DFT results

crystal & symmetry & case & method & strong-absorption onset (α = 10 μm⁻¹) [eV] & R at 589 nm [%] & refractive index n (λ = 589 nm) & k at 589 nm & refractive index n (λ = 193 nm) & k at 193 nm \\
\hline
Li$_{9}$NSe$_{3}$ & Pm-3m, #221 & at the lattice parameters of Li$_{9}$NS$_{3}$ & HSEsol & 5.043 & 14.14 & 2.206 & 0.000 & 3.276 & 1.782 \\
Bi$_{3}$GaS$_{3}$Te$_{3}$ & Pm, #6 & biaxially strained by +2.4% in the (001) plane & r2SCAN+rVV10 & 1.758 & 47.61 & 5.043 & 1.409 & 0.995 & 1.525 \\
Na$_{2}$MnSnTe$_{4}$ & P-4, #81 & - & DFT (PBEsol) & 1.537 & 31.44 & 3.080 & 1.150 & 1.317 & 1.882 \\
In$_{2}$AlP$_{2}$As & P3m1, #156 & - & r2SCAN meta-GGA & 2.479 & 31.48 & 3.543 & 0.205 & 1.449 & 2.634 \\
Al$_{3}$B$_{3}$N$_{3}$SbP$_{2}$ & P31m, #157 & - & PBEsol+D3(BJ) & 2.425 & 29.98 & 3.416 & 0.125 & 2.749 & 1.909 \\
CdMg3Te4 & Pmm2 & - & HLE17 & 3.307 & 17.39 & 2.431 & 0.000 & 2.036 & 1.582 \\
cubic antiperovskite Ca3GeO & Pm-3m & +2% biaxial strain in the (001) plane & r2SCAN meta-GGA & 1.093 & 35.53 & 3.339 & 1.374 & 1.191 & 1.491 \\
Sr$_{2}$OTe & P4/nmm, #129 & at a pressure of 8 GPa & r2SCAN meta-GGA & 3.365 & 17.82 & 2.461 & 0.004 & 2.313 & 1.756 \\